Simulation summary

GGA-PBEsol predicts that substitutional molybdenum on the niobium site in PbCoNb in #216 (on 1 of 8 sublattice sites) (remark: doubtful) has a M$_{tot}$ per cell of 0.246 μB and a maximum atom-resolved spin moment of 0.025 μB.
B3LYP gives a neutral oxygen vacancy (next to 1 Ta and 2 Y) in yttrium orthotantalate (YTaO$_{4}$) in #119 (periodic cell with 30 atoms) (remark: doubtful) a M$_{tot}$ per cell of 0.261 μB and a maximum atom-resolved spin moment of 0.036 μB.
r²SCAN+rVV10 predicts that a neutral cesium interstitial in YAgCs$_{2}$Br$_{6}$ in #225 (periodic cell with 30 atoms) has a M$_{tot}$ per cell of 1 μB and a maximum atom-resolved spin moment of 0.141 μB.
PBE+D3(BJ) predicts that substitutional bismuth on the tin site (site 2 of 2) in ordered Sn$_{0.75}$Ge$_{0.25}$O$_{2}$ in #71 (on 1 of 6 sublattice sites) (remark: doubtful) has a M$_{tot}$ per cell of 0.219 μB and a maximum atom-resolved spin moment of 0.030 μB.